Computed values

H substituting for one Ti atom at a depth of 5.1 Å in Si/Ti-terminated TiSi(210), axes b < c < a, H sits at the side of the vacancy, whose formation is included
functional: r2SCAN+rVV10 on rescaled rev-vdW-DF2 geometries
remark: the same calculation in rev-vdW-DF2 missed its lab check on pure metals
substitution energy (H taken from gaseous ½ H2, Ti returned to solid Ti): 3.45 eV

Nb substituting for one Ni atom at a depth of 0.1 Å in Ni/Si-terminated NiSi(010), axes b < a < c
functional: BEEF-vdW on rescaled rev-vdW-DF2 geometries
remark: the same calculation in rev-vdW-DF2 missed its lab check on pure metals
substitution energy (Nb taken from solid Nb, Ni returned to ferromagnetic solid Ni): 0.84 eV
segregation energy (from the like site 5.0 Å deep, negative if this site is favored): -1.00 eV

Hf_Mo in Mo(111) (site depth 0.7 Å)
functional: rev-vdW-DF2
remark: this method missed its lab check on pure metals
substitution energy (Hf taken from solid Hf, Mo returned to solid Mo): -0.29 eV
segregation energy (from the like site 5.2 Å deep, negative if this site is favored): -0.13 eV

Zn in place of one Ti atom 5.1 Å below the Si/Ti-terminated Ti5Si3(0001) surface
functional: r2SCAN+rVV10 on rescaled rev-vdW-DF2 geometries
remark: the same calculation in rev-vdW-DF2 missed its lab check on pure metals; the slab may have a lower magnetic state
substitution energy (Zn taken from solid Zn, Ti returned to solid Ti): 1.92 eV

Nb_Ni in δ-Ni2Si(100) (Ni-terminated, 0.7 Å below the surface), axes b < a < c
functional: rev-vdW-DF2
remark: this method missed its lab check on pure metals; the clean slab may be magnetic; a host atom moved far off its site
substitution energy (Nb taken from solid Nb, Ni returned to ferromagnetic solid Ni): 1.37 eV

Si-terminated C49-TiSi2(021) surface with one Si atom 5.1 Å below it replaced by Rh, axes a < c < b
functional: rev-vdW-DF2
remark: this method missed its lab check on pure metals; the real surface would probably be partly covered by its own adatoms
substitution energy (Rh taken from solid Rh, Si returned to solid Si): 0.06 eV

Nb_Ru in Ru(0001) (site depth 2.1 Å)
functional: BEEF-vdW on rescaled rev-vdW-DF2 geometries
remark: the same calculation in rev-vdW-DF2 missed its lab check on pure metals
substitution energy (Nb taken from solid Nb, Ru returned to solid Ru): -1.01 eV
segregation energy (from the like site 4.2 Å deep, negative if this site is favored): -0.48 eV

Sc_Rh in Rh(110) (site depth 5.2 Å)
functional: rev-vdW-DF2
remark: this method missed its lab check on pure metals; run without spin, though it may be magnetic
substitution energy (Sc taken from solid Sc, Rh returned to solid Rh): -2.14 eV